Calculated properties

Calculations on Zr2TaC3 (space group I4/mmm) with DFT-LDA yield a density of states within about 0.2 eV of the Fermi level of 0.247 states/eV per atom.